DFT results

We ran DFT (r2SCAN) on IrNb (space group #51) and found that its E_f is -0.58 eV/atom.
When Na2CaThF8 (space group I-4m2) is calculated with r2SCAN shifted to the HSE06 gap, the ordinary-ray index of refraction at a wavelength of 589 nm is 1.47 and the RI at 589 nm (along c) is 1.48.
When GaZn2Ni12Hf (space group #123) is calculated with DFT (r2SCAN), the Hf atomic magnetic moment μ(Hf) is -0.06 Bohr magnetons.
When PdIrMg4Si2 (space group #187) is calculated with DFT (r2SCAN), the N(EF) is 0.16 per eV per atom.
We ran r2SCAN+U on MoCa2K3O6 (space group #12) and found that its effective mass of electrons along the crystallographic a axis is 3.5 m₀, its electron effective mass along b is 25 m₀ and its effective electron mass along c* is 45 m₀.
When LiVP2O7 (lithium vanadium diphosphate) (space group #4) is calculated with r2SCAN+U, the C11 is 155 GPa, the C12 is 41.6 GPa, the C13 is 48.1 GPa, the C22 is 120 GPa, the C23 is 52.2 GPa and the C33 is 132 GPa.
When Al3Co4Sc (space group #123) is calculated with DFT (r2SCAN), the ⟨q_Bader⟩(Sc) is 1.45 e, the ⟨q_Bader⟩(Co) is -1.67 e and the ⟨q_Bader⟩(Al) is 1.74 e.
We ran DFT (r2SCAN) on PdNiTi2Ge2 (space group #6) and found that its me* (16° from a*) is 0.83 m₀, its electron effective mass along b is 1.3 m₀ and its electron mass 16° off the c-axis is 1.4 m₀.
When ScZr2Mn9 (space group C2) is calculated with DFT (r2SCAN), the C11 is 159 GPa, the C12 is 31.0 GPa, the C13 is 17.5 GPa, the C22 is 150 GPa, the C23 is 30.0 GPa and the C33 is 160 GPa.
When ThCs2S3 (space group #12) is calculated with r2SCAN+rVV10, the VB1–VB2 splitting is 0.16 eV.
When Zn4AgY (space group #216) is calculated with DFT (r2SCAN), the ⟨q_Bader⟩(Y) is 1.60 e, the ⟨q_Bader⟩(Ag) is -0.36 e and the ⟨q_Bader⟩(Zn) is -0.31 e.
We ran DFT (r2SCAN) on Fe4Ni5Pt4 (space group I4/m) and found that its magnetization is 1.27 T and its spin polarization P at the Fermi energy is -41 %.
We ran DFT (r2SCAN) on Ru12Ca2P7 (space group #174) and found that its E_f is -0.71 eV/atom.
When ScY2LaS6 (space group #146) is calculated with r2SCAN+rVV10, the bulk modulus B0 is 72 GPa.
When RhCaSr3 (space group #46) is calculated with DFT (r2SCAN), the lightness (L*) is 75, the CIELAB red-green coordinate a* is 5, the CIE b* is -1 and the C* is 5.
We ran DFT (r2SCAN) on NiPS (space group #198) and found that its ε″ (interband, 0.5 eV) is 50, its ε″ (interband, 0.75 eV) is 37, its ε″ (interband, 1 eV) is 24, its ε″ (interband, 1.25 eV) is 18, its ε″ (interband, 1.5 eV) is 10 and its ε″ (interband, 2 eV) is 12.